Simulation summary

the study of doping limits (r2SCAN, against HSE06's band edges) run on In2GeS (I-42d) finished: depth of the n-type pinning level below the bottom of the conduction band = -0.70 eV, p-type Fermi level limit above Ev = 0.42 eV, larger of the doping-limit offsets EC − E_lim(n) and E_lim(p) − EV = 0.42 eV
r²SCAN run on Ti5C3Se2 (R-3m) finished: bulk modulus K = 186 GPa
r2SCAN+rVV10 run on In5Ba2P5 (Pnma) finished: net magnetization = 0.00 Bohr magnetons per atom
r²SCAN run on Nd2LiSi2 (P4/mbm), (310) face finished: surface energy σ = 1.14 J m⁻²
the study of a defect (r2SCAN+rVV10, against HSE06's band edges) run on Ga4Sb3As (P-43m), S_{i} finished: E_form (mid-gap Fermi level, growth conditions favoring the defect) = 2.24 eV, interstitial E_f at EF = Eg/2 (elemental chemical potential) = 1.11 eV
r²SCAN run on Fe3Mn13 (Amm2) finished: largest site-resolved magnetic moment = 3.62 μ_B, magnetization = 0.32 T, magnitude of the spin polarization at the Fermi level = 18 %
the study of a defect (r2SCAN, along one configuration coordinate) run on TiPb3O5 (P21), Na_{Pb} finished: defect luminescence FWHM at 300 K = 0.57 eV, Huang–Rhys parameter S of the defect center = 18.6
r²SCAN run on BiRbO2 (C2/c), (010) face finished: ionization potential = 3.85 eV
r²SCAN run on MgSc2Ge2 (P4/mbm) finished: bulk modulus K = 86 GPa
r²SCAN run on Hf7N8 (P-1), (212) face (remark: on (212), O next to Hf, H to Hf and N) finished: DFT-r2SCAN reaction barrier for H2O dissociation from the adsorbed molecular precursor = 0.10 eV, energy of the H2O dissociation transition state with the r2SCAN functional = -0.845 eV
r²SCAN run on VS (P63/mmc), interstitial Ga (remark: with the framework broken) finished: binding energy of a single interstitial Ga atom = -5.92 eV
r²SCAN run on Ti4N (Cmmm), (201) face finished: surface energy σ = 2.09 J m⁻²